First-principles data

Q: What does r²SCAN give for Cs2CdSn3Se8 (P212121)?
A: The cohesive energy is 3.11 eV per atom.

Experimentally, Tl (P63/mmc) has a cohesive energy of 182 kJ/mol (0 K).
Q: What does r²SCAN give for Tl (P63/mmc)?
A: The cohesive energy is 2.08 eV per atom.

Q: What does r2SCAN+rVV10 give for cubic caesium silver antimony chloride?
A: The cohesive energy is 3.13 eV per atom.

Task: estimate the r2SCAN+rVV10 result for scheelite-type barium tungsten oxide (I4_1/a).
Answer: cohesive energy 6.57 eV per atom

Task: estimate the r²SCAN result for Zr5Pb3 (P63/mcm).
Answer: cohesive energy 4.99 eV per atom

Task: estimate the r2SCAN+rVV10 result for BaGd2O5Zn (Pnma).
Answer: cohesive energy 6.13 eV per atom

Q: What does r2SCAN+rVV10 give for inyoite (CaB3O3(OH)5·4H2O)?
A: The cohesive energy is 4.62 eV per atom.

Task: estimate the r2SCAN+rVV10 result for K2CuIn3Se6 (C2/c).
Answer: cohesive energy 3.42 eV per atom

Task: estimate the r2SCAN+rVV10 result for C14 Fe2Sc.
Answer: cohesive energy 4.83 eV per atom

Q: What does r2SCAN+rVV10 give for Sc2Co (I4/mcm)?
A: The cohesive energy is 4.60 eV per atom.

Task: estimate the r²SCAN result for AgLaSb2 (P4/nmm).
Answer: cohesive energy 3.82 eV per atom

When HgCl (I4/mmm) is measured, the cohesive energy is 631.21 kJ/mol for Hg2Cl2 (enthalpy of atomisation at 298 K).
Q: What does r²SCAN give for HgCl (I4/mmm)?
A: The cohesive energy is 1.59 eV per atom.

Q: What does r²SCAN give for Tl3VS4 (I-43m)?
A: The cohesive energy is 3.57 eV per atom.

Task: estimate the r2SCAN+rVV10 result for LiSrAlF6 (P-31c).
Answer: cohesive energy 5.30 eV per atom

Q: What does r²SCAN give for rhombohedral cesium trichlorogermanate (R3m)?
A: The cohesive energy is 3.23 eV per atom.

As measured, MnS (Fm-3m) has a cohesive energy of 773.7 kJ/mol (298.15 K, atomisation enthalpy at 298 K).
Q: What does r²SCAN give for beta-manganous sulfide?
A: The cohesive energy is 4.21 eV per atom.

Task: estimate the r2SCAN+rVV10 result for Bi2Ca (Cmcm).
Answer: cohesive energy 3.08 eV per atom

Task: estimate the r²SCAN result for B6LaNi12 (Cmc2_1).
Answer: cohesive energy 5.51 eV per atom

Q: What does r2SCAN+rVV10 give for AgRb2S4V (Fddd)?
A: The cohesive energy is 3.88 eV per atom.

Q: What does r2SCAN+rVV10 give for ThSi2-type barium digermanide (I4_1/amd)?
A: The cohesive energy is 4.06 eV per atom.

Task: estimate the RPA result for Heusler Co2FeGe (r2SCAN-optimized structure).
Answer: cohesive energy 4.28 eV per atom

Experiment gives Sb2O3 (phase not stated) a cohesive energy of 4.0547 eV per atom (0 K).
Task: estimate the r²SCAN result for antimony sesquioxide (Fd-3m).
Answer: cohesive energy 4.13 eV per atom

Task: estimate the r²SCAN result for MnNb2O6 (Pbcn).
Answer: cohesive energy 6.44 eV per atom

Task: estimate the r2SCAN+rVV10 result for cerium hexaboride (Pm-3m).
Answer: cohesive energy 6.60 eV per atom

Q: What does r2SCAN+rVV10 give for Ga3Rh (P4_2/mnm)?
A: The cohesive energy is 4.15 eV per atom.

Task: estimate the r²SCAN result for C15 V2Zr (Fd-3m).
Answer: cohesive energy 4.95 eV per atom

Task: estimate the r²SCAN result for niggliite (PtSn).
Answer: cohesive energy 5.04 eV per atom

When Li2Se (Fm-3m) is measured, the cohesive energy is 3.34 eV per atom (heats of formation).
Q: What does AFQMC give for antifluorite dilithium selenide (r2SCAN-optimized structure)?
A: The cohesive energy is 3.43 eV per atom.

Experiment gives SbI3 (R-3) a cohesive energy of 1.73 eV per atom (heats of formation).
Q: What does r²SCAN give for rhombohedral SbI3 (R-3)?
A: The cohesive energy is 1.95 eV per atom.

Experiment gives CaCO3 (R-3c) a cohesive energy of 5.916 eV per atom.
Task: estimate the r²SCAN result for calcite CaCO3 (R-3c).
Answer: cohesive energy 6.06 eV per atom

Task: estimate the r2SCAN+rVV10 result for inverse Heusler CoFe2Ga.
Answer: cohesive energy 4.60 eV per atom

Task: estimate the r²SCAN result for boron subphosphide (R-3m).
Answer: cohesive energy 6.12 eV per atom